W3Re (Immm), +1.6% uniaxial strain along [010] / r2SCAN / lattice constant a 3.136 Å / lattice constant b 4.532 Å / lattice constant c 8.885 Å / density 19.40 g/cm³ / mean distance to the nearest neighbour 2.712 Å / shortest distance from W to its first shell of neighbours 2.705 Å